* CdHfN2 (cadmium hafnium nitride) (R-3m, no. 166), -1.6% equibiaxial strain in (0001): WC energy relative to the unstrained cell 9.201 meV/atom, mean in-plane stress, positive in tension -7.526 GPa
* ZnSnP2 (zinc tin phosphide) (P-4m2, no. 115), +1.6% equibiaxial strain in (001): DFT-PBEsol energy relative to the unstrained cell 3.630 meV/atom, mean in-plane stress, positive in tension 1.668 GPa
* Li3NbO4 (lithium niobium oxide) (I4/mmm, no. 139), -1.5% equibiaxial strain in (110): TM energy relative to the unstrained cell 3.734 meV/atom, mean in-plane stress, positive in tension -4.001 GPa
* S3Te4Zn7 (Imm2, no. 44), +4.5% shear, axes [001] and [100]: DFT-PBEsol energy relative to the unstrained cell 5.532 meV/atom, shear stress 1.648 GPa
* Al3P2Sb (P3m1, no. 156), uniaxial strain ∥ [11-20]: -2.4%, transverse dimensions constant: DFT-PBEsol energy relative to the unstrained cell 5.544 meV/atom, uniaxial stress, positive in tension -2.849 GPa
* Hf2S2Se4Sn (P3m1, no. 156), +3% equibiaxial strain in (0001), other strain components zero: r²SCAN+D3(BJ) energy relative to the unstrained cell 20.39 meV/atom, mean in-plane stress, positive in tension 4.158 GPa
* MgO6TeZr (P312, no. 149), +3% equibiaxial strain in (11-20): PET-MAD-S 1.6+D3(BJ) (machine-learned potential) energy relative to the unstrained cell 11.60 meV/atom, mean in-plane stress, positive in tension 4.553 GPa
* Al2In4PSb5 (P3m1, no. 156), -1.5% equibiaxial strain in (0001): DFT-r2SCAN energy relative to the unstrained cell 4.774 meV/atom, mean in-plane stress, positive in tension -1.657 GPa
* Li2TiN2 (lithium titanium nitride) (P-3m1, no. 164), ε_[1-100] = +2.4%, uniaxial: DFT-PBEsol energy relative to the unstrained cell 5.041 meV/atom, uniaxial stress, positive in tension 7.911 GPa
* Cd5Hg2S6Se (Imm2), +1% uniaxial strain along [100]: Stillinger-Weber (force field) energy relative to the unstrained cell 0.708 meV/atom, uniaxial stress, positive in tension 0.885 GPa
* intermetallic AgCu8 (I4/mmm, no. 139), +2.4% equibiaxial strain in (001): DFT-PBEsol (remark: doubtful) energy relative to the unstrained cell 3.875 meV/atom
* Al3As3GaSb (R3m, no. 160), ε_[1-100] = -2.4%, uniaxial: DFT-PBEsol energy relative to the unstrained cell 4.376 meV/atom, uniaxial stress, positive in tension -2.382 GPa